Formula; Symmetry; Method; Partial DOS of U 6d states at EF per eV and U atom; Partial DOS of U 5f states at EF per eV and U atom; Partial DOS of Si 3p states at EF per eV and Si atom
U3Si; Pm-3m; r²SCAN; 0.36; 1.76; 0.12